Calculated properties

rev-vdW-DF2 run on reaction Co(EtCp)2(g) + 5 (CH3)3CNH2(g) → Co(s) + 5 CH3C(CH2)NH2(g) + 19/2 C2H4(g) (remark: this method missed its lab check, putting depositions too far uphill) finished: ΔE_el for the reaction = 11.04 eV, ΔG_rxn (200 °C, each gas at 1 bar) = 3.20 eV, ΔG_rxn (300 °C, each gas at 1 bar) = 1.74 eV, ΔG_rxn (400 °C, each gas at 1 bar) = 0.30 eV